Calculated properties

Task: estimate the DD-PBE0 on r2SCAN+rVV10 geometries result for perovskite BaTiO3 with 2 Al for Ti and 1 O vacancy in 8 formula units (lowest arrangement found, stress-free, space group P4mm) (remark: not checked against measurements).
Answer: calculated Eg 3.62 eV

Task: estimate the r²SCAN result for antipolar o-HfO2 (Pbca) with 3.12% Ca cation substitution compensated by 1.56% vacancies on the O sublattice (polar-phase (001) in-plane lattice, ε∥ = -1%, this phase in its lowest-energy epitaxial orientation, single quasirandom Hf31CaO63 supercell) (remark: not checked against measurements).
Answer: calculated Eg (counting any defect levels) 4.39 eV

Task: estimate the rev-vdW-DF2 with spin-orbit coupling result for a 5-layer stack of WSe2 in AbA BcB AbA BcB CbC stacking (sites labeled bottom to top, uppercase for anions and lowercase for cations) (remark: not checked against measurements).
Answer: calculated Eg 0.91 eV

Task: estimate the HSE06 on r2SCAN+rVV10 geometries result for wurtzite AlN with La on 16.7% of the cation sites ((0001) film at -2% biaxial strain, one quasi-random Al40La8N48 cell) (remark: this method missed its lab check).
Answer: calculated Eg (counting any defect levels) 3.63 eV

Q: What does r2SCAN+rVV10 give for perovskite BaSnO3 ((001) film at +1% biaxial strain, space group P4/mmm) (remark: not checked against measurements)?
A: The calculated Eg is 1.44 eV.

Task: estimate the LDA result for B3-type ZnO with Mg at 58.3% cation-site occupancy (no applied stress, one SQS realization with cell contents Mg28Zn20O48) (remark: the same calculation in HSE06 missed its lab check).
Answer: calculated Eg (counting any defect levels) 2.11 eV

Q: What does HSE give for wz-GaN:Mg,Zr with 16.7% Mg and 16.7% Zr as percentages of all cation sites (no applied stress, one SQS realization with cell contents Ga32Mg8Zr8N48) (remark: this method missed its lab check)?
A: The calculated Eg (counting any defect levels) is 2.95 eV.

Q: What does HSE06 on r2SCAN+rVV10 geometries give for Ga0.75Sc0.25N with 4.17% cation-site La doping in the layered-hexagonal (h-BN-type) phase, layers held planar (no applied stress, one SQS realization with cell contents Ga34Sc12La2N48) (remark: this method missed its lab check)?
A: The calculated Eg (counting any defect levels) is 2.50 eV.

Q: What does DD-PBE0 on r2SCAN+rVV10 geometries give for the Ruddlesden-Popper phase Sr5Ti4O13 ((001) film clamped to the lattice of SrMoO3, space group Cmc21) (remark: not checked against measurements)?
A: The calculated Eg is 3.61 eV.

Q: What does HSE06 on r2SCAN+rVV10 geometries give for antipolar orthorhombic (Pbca) Hf0.5Zr0.5O2 doped with 6.25 cat.% Ge (polar-phase (111) in-plane lattice, ε∥ = -1%, this phase in its lowest-energy epitaxial orientation, single quasirandom Hf15Zr15Ge2O64 supercell) (remark: not checked against measurements)?
A: The calculated Eg (counting any defect levels) is 5.16 eV.

Q: What does HSE06 on r2SCAN+rVV10 geometries give for rock salt Al0.83Sc0.17N with Ga on 33.3% of the cation sites (stress-free, one quasi-random Al24Ga16Sc8N48 cell) (remark: this method missed its lab check)?
A: The calculated Eg (counting any defect levels) is 3.70 eV.

Task: estimate the HSE result for wurtzite GaN with 50% Sc on the cation sublattice (no applied stress, one SQS realization with cell contents Ga24Sc24N48) (remark: this method missed its lab check).
Answer: calculated Eg (counting any defect levels) 3.88 eV

Q: What does LDA give for wurtzite GaN with La on 16.7% of the cation sites ((0001) film at 0% biaxial strain, one quasi-random Ga40La8N48 cell) (remark: the same calculation in HSE06 missed its lab check)?
A: The calculated Eg (counting any defect levels) is 1.38 eV.

Task: estimate the r²SCAN result for Er-doped, O-deficient tetragonal ZrO2 (P42/nmc) with Er on 18.8% of cation sites and compensating vacancies on 4.69% of O sites (no applied stress, one SQS realization with cell contents Zr26Er6O61) (remark: not checked against measurements; the tetragonal cell has distorted in this method; nearer to cubic than to tetragonal; 4f levels left out).
Answer: calculated Eg (counting any defect levels) 4.28 eV

Task: estimate the optB86b-vdW result for a 5-layer MoS2 slab with the stacking sequence AbA-BaB-AcA-CbC-BcB (sites labeled bottom to top, uppercase for anions and lowercase for cations) (remark: not checked against measurements).
Answer: calculated Eg 0.94 eV

Task: estimate the r²SCAN result for GaN with 12.5% cation-site Sc doping in the layered-hexagonal (h-BN-type) phase, layers held planar (no applied stress, one SQS realization with cell contents Ga42Sc6N48) (remark: the same calculation in HSE06 missed its lab check).
Answer: calculated Eg (counting any defect levels) 1.93 eV

Task: estimate the HSE06 on r2SCAN+rVV10 geometries result for monoclinic P21/c HfO2 doped with 18.8% Sn on the cation sites (no applied stress, one SQS realization with cell contents Hf26Sn6O64) (remark: not checked against measurements).
Answer: calculated Eg (counting any defect levels) 4.96 eV

Q: What does HSE06 on r2SCAN+rVV10 geometries give for wz-AlN:Mg,Si with 16.7% Mg and 16.7% Si as percentages of all cation sites (stress-free, single Al32Mg8Si8N48 special quasirandom structure, lowest-barrier path found without constraints for polarization reversal in 48 formula units)?
A: The calculated Eg (at the transition state) is 4.33 eV.

Q: What does HSE06 on r2SCAN+rVV10 geometries give for non-polar orthorhombic (Pbcn) HfO2 with V on 6.25% of the cation sites and N on 3.12% of the anion sites (stress-free, one quasi-random Hf30V2O62N2 cell) (remark: not checked against measurements)?
A: The calculated Eg (counting any defect levels) is 3.96 eV.

Task: estimate the r²SCAN result for Al0.67Sc0.33N with 16.7% cation-site La doping in the layered-hexagonal (h-BN-type) phase, layers held planar (lattice-matched in plane to wurtzite (0001), biaxially strained by -2%, one SQS supercell (Al24Sc16La8N48)) (remark: the same calculation in HSE06 missed its lab check).
Answer: calculated Eg (counting any defect levels) 2.06 eV

Q: What does r2SCAN+rVV10 give for Zn/Zr co-substituted AlN in the layered hexagonal phase, kept flat, with cation-site fractions of 4.17% and 4.17%, respectively (no applied stress, one SQS realization with cell contents Al44Zn2Zr2N48) (remark: the same calculation in HSE06 missed its lab check)?
A: The calculated Eg (counting any defect levels) is 3.14 eV.

Q: What does r2SCAN+rVV10 give for the 180° domain wall on the (11-20) plane in wurtzite CuI (armchair 180° wall, a-lattice strained biaxially by +3%, ⊥ Ps) (remark: not checked against measurements; small changes of the gap are unreliable)?
A: The calculated Eg (of a single domain, on the supercell's k-mesh) is 1.65 eV, the calculated Eg (with the walls, on the supercell's k-mesh) is 1.65 eV, the ΔEv (relative to single domain) is -0.05 eV and the CBM shift with respect to the single domain is -0.05 eV.

Q: What does HSE06 on r2SCAN+rVV10 geometries give for polar Pca2₁ HfO2 containing Ba on 6.25% of cation sites together with compensating O-site vacancies on 3.12% of O sites ((001) film, εxx = εyy = 0%, single SQS cell (Hf30Ba2O62)) (remark: not checked against measurements)?
A: The calculated Eg (counting any defect levels) is 5.44 eV.

Q: What does HSE give for polar Pca2₁ HfO2 containing Fe on 6.25% of cation sites together with compensating O-site vacancies on 1.56% of O sites (no applied stress, one SQS realization with cell contents Hf30Fe2O63) (remark: not checked against measurements)?
A: The calculated Eg (counting any defect levels) is 3.74 eV.

Task: estimate the r²SCAN result for antipolar o-HfO2 (Pbca) with 18.8% Sb cation substitution compensated by 4.69% vacancies on the O sublattice (no applied stress, one SQS realization with cell contents Hf26Sb6O61) (remark: not checked against measurements; a more distorted form of the stress-free antipolar phase is lower).
Answer: calculated Eg (counting any defect levels) 2.44 eV

Q: What does LDA give for wz-GaN:Zn,Hf with 16.7% Zn and 16.7% Hf as percentages of all cation sites ((0001) film, εxx = εyy = +2%, single SQS cell (Ga32Zn8Hf8N48)) (remark: the same calculation in HSE06 missed its lab check)?
A: The calculated Eg (counting any defect levels) is 1.41 eV.

Q: What does HSE06 on r2SCAN+rVV10 geometries give for wz-GaN:Ca,Hf with 4.17% Ca and 4.17% Hf as percentages of all cation sites (stress-free, single Ga44Ca2Hf2N48 special quasirandom structure, lowest-barrier path found without constraints for polarization reversal in 48 formula units)?
A: The calculated Eg (at the transition state) is 2.88 eV.

Q: What does HSE06 on r2SCAN+rVV10 geometries give for polar Pca2₁ ZrO2 containing Sc on 6.25% of cation sites together with compensating O-site vacancies on 1.56% of O sites ((111) thin film, in-plane biaxial strain -1%, one Zr30Sc2O63 quasirandom supercell, homogeneous ferroelectric switching along the polar/spacer layer-exchange path)?
A: The calculated Eg (at the transition state) is 5.31 eV.

Task: estimate the HSE06 on r2SCAN+rVV10 geometries result for wurtzite GaN with germanium substituted on 18.8% of cation sites and a compensating cation-vacancy concentration of 6.25% of cation sites (no applied stress, one SQS realization with cell contents Ga36Ge9N48) (remark: this method missed its lab check).
Answer: calculated Eg (counting any defect levels) 2.51 eV

Q: What does HSE give for Be-doped, O-deficient tetragonal Hf0.5Zr0.5O2 (P42/nmc) with Be on 3.12% of cation sites and compensating vacancies on 1.56% of O sites (no applied stress, one SQS realization with cell contents Zr16Hf15BeO63) (remark: not checked against measurements; the tetragonal cell is distorted, and is tetragonal only on average)?
A: The calculated Eg (counting any defect levels) is 5.74 eV.

Q: What does r2SCAN+rVV10 give for the 180° domain wall on (31-40) in wurtzite CdS (an IDB* with a kink every 3½ cells, whose step moves those kinks, at +3% biaxial strain across the polar axis) (remark: not checked against measurements; small changes of the gap are unreliable)?
A: The calculated Eg (of a single domain, on the supercell's k-mesh) is 1.51 eV, the calculated Eg (with the walls, on the supercell's k-mesh) is 1.51 eV, the ΔEv (relative to single domain) is 0.01 eV and the CBM shift with respect to the single domain is 0.01 eV.

Task: estimate the r2SCAN+rVV10 result for wurtzite GaN with 50% Sc on the cation sublattice ((0001) film, εxx = εyy = +1%, single SQS cell (Ga24Sc24N48)) (remark: the same calculation in HSE06 missed its lab check).
Answer: calculated Eg (counting any defect levels) 2.89 eV